Computed values

With harmonic transition-state theory on RPBE//rev-vdW-DF2, we obtain for TiI4* → TiI3* + I* on the Al-terminated Al3Ti(110) surface with 3.6 CH3CH(CH2)CH3/nm² preadsorbed (1.4 nm² cell) (remark: any barrier to entering the layer is left out; may be too fast, as any rise to the separated fragments isn't counted) a log10 of the reactive sticking probability at 300 °C, assuming no blocking by the layer of -19.6.
With harmonic transition-state theory on RPBE//rev-vdW-DF2, we obtain for the dissociation of adsorbed AlCl3 into adsorbed AlCl2 and Cl on Al/Rh-terminated RhAl(110) with 11.9 preadsorbed F atoms per nm² (1.01 nm² cell) (remark: the surface itself rearranges; counts from the reactant's rearranged layer; may include a further rebuilding of the surface; any barrier to entering the layer is left out; may be too fast, as any rise to the separated fragments isn't counted) a log10 of the reactive sticking probability at 300 °C, assuming no blocking by the layer of -7.8.
With harmonic transition-state theory on optB88-vdW//rev-vdW-DF2, we obtain for decomposition of adsorbed HCOOH to adsorbed HCO and adsorbed OH on Mo(321) with 6.3 preadsorbed Br atoms per nm² (1.11 nm² cell) (remark: the same calculation in rev-vdW-DF2 missed its lab check on clean surfaces' barriers; any barrier to entering the layer is left out) a log10 of the reactive sticking probability at 300 °C, assuming no blocking by the layer of -0.1.
Calculations on WCl6(ads) → WCl5(ads) + Cl(ads) on WSi2(112) (tetragonal, Si termination, H precoverage 7.2 nm⁻²) (1.24 nm² cell) with harmonic transition-state theory on r²SCAN+rVV10//rev-vdW-DF2 (remark: the same calculation in rev-vdW-DF2 missed its lab check on clean surfaces' barriers; the layer rearranges into a higher form than its reference, and a lower one may exist; any barrier to entering the layer is left out; no saddle, and the path may rise further; may be too fast, as any rise to the separated fragments isn't counted) yield a log10 of the reactive sticking probability at 300 °C, assuming no blocking by the layer of 0.0.
Calculations on the reaction Al(N(CH3)2)3* → Al(N(CH3)2)2* + N(CH3)2* on Al-terminated RuAl(100) precovered with 1.9 tmm per nm² (1.61 nm² cell, tmm: trimethylenemethane) with harmonic transition-state theory on RPBE//rev-vdW-DF2 (remark: may be too fast, as any rise to the separated fragments isn't counted) yield a log10 of the reactive sticking probability at 300 °C, assuming no blocking by the layer of -16.5.
Calculations on the reaction Cu(Me-amd)* → Cu* + Me-amd* on Al-terminated θ-CuAl2(001) precovered with 6.2 C2H5 per nm² (1.46 nm² cell, Me-amd: N,N'-dimethylacetamidinate) with harmonic transition-state theory on rev-vdW-DF2 (remark: this method missed its lab check on clean surfaces' barriers; the layer has a lower arrangement that the search missed; the barrier may be far too high, as the path may not begin at the reactant's lowest pose; the saddle has no imaginary mode on a rigid slab; the surface itself rearranges; may be too fast, as any rise to the separated fragments isn't counted) yield a log10 of the reactive sticking probability at 300 °C, assuming no blocking by the layer of 0.0.
Calculations on the reaction N2H4* → NH2NH* + H* on Ru(10-15) precovered with 8.9 NH per nm² (1.35 nm² cell) with harmonic transition-state theory on rev-vdW-DF2 (remark: this method missed its lab check on clean surfaces' barriers; any barrier to entering the layer is left out) yield a log10 of the reactive sticking probability at 300 °C, assuming no blocking by the layer of -0.3.
With harmonic transition-state theory on rev-vdW-DF2, we obtain for the reaction Rh(cod)(Cp)* → Rh(cod)* + (Cp)* on Rh(211) precovered with 7.3 CO per nm² (1.78 nm² cell, cod: 1,5-cyclooctadiene) (remark: this method missed its lab check on clean surfaces' barriers; may be too fast, as any rise to the separated fragments isn't counted) a log10 of the reactive sticking probability at 300 °C, assuming no blocking by the layer of 0.0.
Calculations on Ir(CH2CHCH2)(CO)3* → Ir(CH2CHCH)(CO)3* + H* on Ir(211) already carrying 7.7 × 10¹⁴ NH/cm² (1.82 nm² cell) with harmonic transition-state theory on optB88-vdW//rev-vdW-DF2 (remark: the same calculation in rev-vdW-DF2 missed its lab check on clean surfaces' barriers; the barrier may be far too high, as the path may not begin at the reactant's lowest pose; the barrier may be far too high, as the top wasn't joined to the reactant; no saddle, as the path falls straight to the products; may be too fast, as any rise to the separated fragments isn't counted; further bonds break past the saddle) yield a log10 of the reactive sticking probability at 300 °C, assuming no blocking by the layer of 0.0.
Calculations on the formation of Co(CO)2(NO)* and CO* from Co(CO)3(NO)* on the Co/Si-terminated (100) facet of CoSi already carrying 13.7 Si adatoms per nm² (1.17 nm² cell) with harmonic transition-state theory on optB88-vdW//rev-vdW-DF2 (remark: the same calculation in rev-vdW-DF2 missed its lab check on clean surfaces' barriers; may be too fast, as any rise to the separated fragments isn't counted) yield a log10 of the fraction of gas-phase collisions with the surface that lead to reaction at 300 °C of 0.0.
Calculations on MoCl5(ads) → MoCl4(ads) + Cl(ads) on tetragonal MoSi2(112) (Si termination, Cl precoverage 6.5 nm⁻²) (1.24 nm² cell) with harmonic transition-state theory on r²SCAN+rVV10//rev-vdW-DF2 (remark: the same calculation in rev-vdW-DF2 missed its lab check on clean surfaces' barriers; the barrier may be far too high, as the path may not begin at the reactant's lowest pose; the saddle has no imaginary mode on a rigid slab; the surface itself rearranges; the layer rearranges into a higher form than its reference, and a lower one may exist; may include a further rebuilding of the surface; the saddle is mainly another motion than the bond's breaking; may be too fast, as any rise to the separated fragments isn't counted; further bonds break past the saddle) yield a log10 of the reactive sticking probability at 300 °C, assuming no blocking by the layer of -11.2.
Calculations on the reaction CO2* → CO* + O* on Ru/Si-terminated CsCl-type RuSi(110) precovered with 6.2 CO per nm² (0.97 nm² cell) with harmonic transition-state theory on RPBE//rev-vdW-DF2 (remark: any barrier to entering the layer is left out) yield a log10 of the reactive sticking probability at 300 °C, assuming no blocking by the layer of -12.5.
Calculations on the reaction NiCp(NO)* → Ni(cyclo[CCHCHCHCH])(NO)* + H* on Al/Ni-terminated NiAl(110) precovered with 10.7 H per nm² (0.94 nm² cell) with harmonic transition-state theory on r²SCAN+rVV10//rev-vdW-DF2 (remark: the same calculation in rev-vdW-DF2 missed its lab check on clean surfaces' barriers; the barrier may be too high, as the path starts above the reactants' lowest state; the layer rearranges into a higher form than its reference, and a lower one may exist; may be too fast, as any rise to the separated fragments isn't counted) yield a log10 of the reactive sticking probability at 300 °C, assuming no blocking by the layer of -4.5.
Calculations on SiH4* → SiH3* + H* on Cl-precovered, Si-terminated CoSi2(111) (9.9 Cl/nm²) (1.12 nm² cell) with harmonic transition-state theory on r²SCAN+rVV10//rev-vdW-DF2 (remark: the same calculation in rev-vdW-DF2 missed its lab check on clean surfaces' barriers; the layer has a lower arrangement that the search missed; the surface itself rearranges; the layer rearranges into a higher form than its reference, and a lower one may exist; may include a further rebuilding of the surface) yield a log10 of the reactive sticking probability at 300 °C, assuming no blocking by the layer of -18.9.
With harmonic transition-state theory on optB88-vdW//rev-vdW-DF2, we obtain for the reaction Ni(dmap)2* → Ni(CH3N(CH3)CH2C(CH3)O)(dmap)* + H* on Ni/Si-terminated NiSi(111) precovered with 2.6 N(CH3)2 per nm² (1.54 nm² cell, dmap: 1-dimethylamino-2-propoxide) (remark: the same calculation in rev-vdW-DF2 missed its lab check on clean surfaces' barriers; the layer rearranges into a higher form than its reference, and a lower one may exist; a lower path, on which other bonds change too, may exist; any barrier to entering the layer is left out; may be too fast, as any rise to the separated fragments isn't counted) a log10 of the reactive sticking probability at 300 °C, assuming no blocking by the layer of 0.0.
With harmonic transition-state theory on rev-vdW-DF2, we obtain for the reaction NiCp(NO)* → Ni(cyclo[CCHCHCHCH])(NO)* + H* on Ni-terminated δ-Ni2Si(100) (axes b < a < c) precovered with 13.4 Si per nm² (1.05 nm² cell) (remark: this method missed its lab check on clean surfaces' barriers; the surface itself rearranges; may be too fast, as any rise to the separated fragments isn't counted) a log10 of the fraction of gas-phase collisions with the surface that lead to reaction at 300 °C of 0.0.
With harmonic transition-state theory on rev-vdW-DF2, we obtain for SiH3Cl* → SiH3* + Cl* on the Si-terminated NiSi2(111) surface with 5.2 CH2CHCH2/nm² preadsorbed (1.15 nm² cell) (remark: this method missed its lab check on clean surfaces' barriers; the layer has a lower arrangement that the search missed; the surface itself rearranges; the layer rearranges into a higher form than its reference, and a lower one may exist; the search may have missed a lower arrangement of the layer; only an estimate, as no saddle converged) a log10 of the reactive sticking probability at 300 °C, assuming no blocking by the layer of -21.0.
Calculations on Si3H8* → SiH3SiHSiH3* + H* on O-precovered, Si-terminated Mo3Si(110) (17.0 O/nm²) (1.35 nm² cell) with harmonic transition-state theory on r²SCAN+rVV10//rev-vdW-DF2 (remark: the same calculation in rev-vdW-DF2 missed its lab check on clean surfaces' barriers; the layer has a lower arrangement that the search missed; the saddle has no imaginary mode on a rigid slab; the surface itself rearranges; counts from the reactant's rearranged layer; the top may be too high, as its layer is in a higher form than the reactant's; the search may have missed a lower arrangement of the layer; may include a further rebuilding of the surface; may be too fast, as any rise to the separated fragments isn't counted) yield a log10 of the reactive sticking probability at 300 °C, assuming no blocking by the layer of -11.6.